Mo substituting for one Zr atom at a depth of 4.3 Å in Si-terminated ZrSi2(021), axes c < a < b | rev-vdW-DF2 | height of Mo above the clean surface's top atoms -4.41 Å | displacement of Mo from the lattice site 0.13 Å | distance from Mo to the nearest Si 2.64 Å | Bader charge of Mo 0.33 e | largest displacement of a host atom 0.15 Å
Mo in place of one Ti atom 1.8 Å below the Si-terminated C54-TiSi2(111) surface, axes a < b < c | rev-vdW-DF2 (remark: the clean surface is partly reconstructed) | height of Mo above the clean surface's top atoms -1.93 Å | displacement of Mo from the lattice site 0.17 Å | distance from Mo to the nearest Si 2.55 Å | Bader charge of Mo 0.20 e | largest displacement of a host atom 0.20 Å
single substitutional Mo impurity in the surface plane of Rh(110) | rev-vdW-DF2 | height of Mo above the clean surface's top atoms -0.08 Å | displacement of Mo from the lattice site 0.08 Å | distance from Mo to the nearest Rh 2.50 Å | Bader charge of Mo 0.83 e | largest displacement of a host atom 0.06 Å
one Mo atom filling a monovacancy 4.6 Å beneath the Ta(110) surface | rev-vdW-DF2 | height of Mo above the clean surface's top atoms -4.60 Å | displacement of Mo from the lattice site 0.02 Å | distance from Mo to the nearest Ta 2.81 Å | Bader charge of Mo -0.55 e | largest displacement of a host atom 0.07 Å
Mo in place of one Al atom 2.2 Å below the Al/Rh-terminated RhAl(110) surface | rev-vdW-DF2 | height of Mo above the clean surface's top atoms -2.03 Å | displacement of Mo from the lattice site 0.15 Å | distance from Mo to the nearest Rh 2.46 Å | Bader charge of Mo 0.89 e | largest displacement of a host atom 0.09 Å